Si-CH3-terminated amorphous SiO2 (4.1 groups per nm²), (dimethylamino)trimethylsilane adsorbed, 1.45 nm² slab cell, gas phase at 10 Pa by transition-state theory on rev-vdW-DF2//r²SCAN+rVV10 (remark: not checked against measurements; one patch of a glass that a learned potential made; the slab may have a lower form) -> log10 θ_mol,eq (fractional, non-reactive) at 250 °C -8.3
reaction 2 Sc(MeCp)3(g) + Al(N(CH3)2)3(g) → Sc2Al(s) + 6 cyclo[C(CH2)CHCHCHCH](g) + 3/2 C2H2(g) + 3 HCN(g) + 9 H2(g) by ωB97M(2) with measured sublimation enthalpies and rev-vdW-DF2's formation energy of the solid (remark: the same calculation in ωB97M-V missed its lab check) -> enthalpy change of the reaction at 298 K 23.22 eV
second transition state for Si-N bond cleavage in the silicon nitride cluster model Si(NH2)3-NH2 by H3PO4 in water, 3 further explicit waters, etchant at 1 mol/L, associative path; at this point: 2 H transfers by B3LYP-D4/C-PCM -> d(Si–N) for the bond to the leaving group 1.944 angstrom, imaginary frequency magnitude 695 cm^-1
asymmetric 26.5° grain boundary (7 -12 4)/(-13 -6 2) (Σ19) in L12 Al3Sc by GGA-PBEsol (remark: not checked against measurements; a lower structure may exist; may depend on the cell's size) -> E_GB 1.13 J/m2
amorphous In-Ga oxide (In:Ga = 2:1), In atom (bonded to 4 O at 2.04 to 2.07 Å), defect-free, quenched sample 1 by LAK on r²SCAN geometries (remark: such values missed their lab check, which had only other elements; a learned potential made the glass; the sign means little, as η is near 1) -> ¹¹⁵In nuclear quadrupole coupling constant (C_Q) 104 MHz
InGaZnO4 (amorphous, low density, 5.53 g/cm³), In atom (with a share of the trapped electrons; neighbours O at 2.12, 2.18, 2.25 and 2.41 Å; nearest metal In at 2.84 Å; 1.97 Å from the defect) at an O vacancy holding one H (charge -1; as H on metal; the missing O was bonded to 4 In; nearest metals In at 1.9 Å, In at 2.0 Å, In at 2.5 Å, In at 2.7 Å and Ga at 3.6 Å) by r²SCAN ΔSCF (remark: not checked against measurements; a learned potential made the glass; metals trap two of the electrons, and in HSE06 such forms are almost never as stable as charge +1; includes a lasting rearrangement of the glass; without the cell's charged background, about 0.2 eV higher per unit of positive charge) -> In 3d chemical shift in binding energy, referenced to the average of all In sites in the defect-free film -0.31 eV
gaseous i-C3F7, name: heptafluoroisopropyl radical by ωB97X-D3(BJ) -> energy of zero-point vibrations 1.008 eV
diamond cubic silicon, aluminum–copper defect pair (Al_Si–Cu_i), minimum-energy configuration at every charge state by DD-r²SCAN -> P_min (q = 0), lowest principal value of the elastic dipole tensor P_ij (P > 0 for expansion) 5.1 eV, P_2 (q = 0), elastic dipole tensor eigenvalue with P_1 ≤ P_2 ≤ P_3 (positive for expansion) 5.1 eV, largest principal value of the elastic dipole tensor in charge state 0 (positive for lattice expansion) 7.8 eV
P21/c HfO2 with 3.12% of the cations replaced by Sr, charge-balanced by O vacancies at 1.56% site concentration, lattice-matched to the polar phase's (111) plane under +3% biaxial strain, own minimum-energy orientation, cation disorder from a single Hf31SrO63 SQS by r²SCAN+rVV10 -> volume per cation 33.86 Å3, σ_∥ (mean in-plane stress, tensile positive) 0.5 GPa
amorphous In-Ga-Zn oxide (In:Ga:Zn = 2:1:3), Zn atom (bonded to 4 O; 3.70 Å from the defect) at an O vacancy holding one H (charge -1; as H on metal; the missing O was bonded to 1 In, 1 Ga and 2 Zn; nearest metals In at 1.9 Å, Ga at 1.9 Å, Zn at 2.4 Å, Zn at 2.4 Å and Zn at 3.4 Å) by r2SCAN meta-GGA (remark: not checked against measurements; a learned potential made the glass; it may ionize in a larger cell; metals trap two of the electrons, and in HSE06 such forms are almost never as stable as charge +1; without the cell's charged background, about 0.2 eV higher per unit of positive charge; with the core hole its sign may differ) -> Zn 1s binding energy shift without final-state effects, relative to the Zn average in the defect-free film -0.21 eV, initial-state Zn 1s core-level binding energy shift relative to the same atom in the defect-free structure -0.25 eV
the aqueous oxidation of the Ge-Ge bond of GeH2F-GeH3 (a cluster model of germanium) by HO2⁻, 3 further explicit waters, etchant at 1 mol/L, multistep oxidation by r²SCAN-D4/SMD//B3LYP-D4 (remark: this method missed its lab check) -> relative Gibbs energy of the pre-reactive complex (25 °C, separated reactants as zero) 20.6 kJ mol⁻¹, Gibbs activation energy ΔG‡ of TS1 measured from the separate reactants (2 H transfers with formation of the Ge-O bond, 25 °C) 18.7 kJ mol⁻¹, free energy of the adduct intermediate relative to the isolated reactants at 25 °C -13.4 kJ mol⁻¹, free energy of the second transition state (formation of the Ge-O bond with cleavage of the Ge-Ge and O-O bonds) with respect to the isolated reactants at 25 °C 27.2 kJ mol⁻¹, ΔG_PC relative to isolated reactants (T = 25 °C) -370.7 kJ mol⁻¹
short-circuited Ir(001)/KNbO3(001)/Ir(001) capacitor with a tetragonal P4mm film, 17 cation planes thick, ending in KO, fcc Ir strained to fit the film, abrupt single-domain model, planes counted from the interface that the polarization points away from by r²SCAN+rVV10 (remark: not checked against measurements) -> mean cation Bader charge q_Bader in cation plane 1 0.78 e, mean cation Bader charge q_Bader in cation plane 2 2.82 e, mean cation Bader charge q_Bader in cation plane 3 0.83 e, mean cation Bader charge q_Bader in cation plane 4 2.86 e, mean cation Bader charge q_Bader in cation plane 5 0.83 e, mean cation Bader charge q_Bader in cation plane 6 2.86 e
beta-gallium oxide, arsenic at the oxygen position (AsO), 4-fold Ga-coordinated O site, mean distance 2.01 Å, total magnetic moment 0 μB for q = +3 and 1 μB for q = +2, metastable configuration for q = +2 by r2SCAN meta-GGA (remark: it has rearranged away from the named sites; one charge is never the lowest (negative U); such energies were too low in their lab check) -> vertical photoionization energy for electron emission from charge state +2 2.25 eV
amorphous Al2O3 surface bearing 7.2 OH groups per nm², reaction O-H* + SiMe2(tBu)(NMe2) → O-SiMe2(tBu)* + HNMe2 (SiMe2(tBu)(NMe2) = (tert-butyl)(dimethylamino)dimethylsilane), 1.11 nm² slab cell, gas phase at 10 Pa by transition-state theory on HSE06-D3(BJ)//r²SCAN+rVV10 (remark: r2SCAN+rVV10 missed its lab check on sticking probabilities; one patch of a glass that a learned potential made; the saddle may be that of another motion; the slab has a lower form) -> Arrhenius activation energy of the reaction from the adsorbed state at 250 °C 1.40 eV, log10 of the rate constant from the adsorbed state in s⁻¹ at 250 °C -2.5, log10(k_rev/s⁻¹) at 250 °C -6.7, base-10 logarithm of the reactive sticking coefficient, 250 °C -11.3
gas-phase reaction Rh(CH2CHCH2)(CO)2 → Rh(CH2CHCH2)(CO) + CO by RPBE//PBE0-D3(BJ) (remark: not checked against measurements) -> molar reaction enthalpy at 298 K 175.2 kJ mol⁻¹
lone Ru ad-atom directly on TaC(100), with no layer in between by transition-state theory on r²SCAN+rVV10 (remark: this method missed its lab check on barriers) -> site-to-site jump frequency per path along the easiest direction at 25 °C 9e+08 s⁻¹, site-to-site jump frequency per path along the easiest direction at 100 °C 3.2e+09 s⁻¹, site-to-site jump frequency per path along the easiest direction at 250 °C 1.3e+10 s⁻¹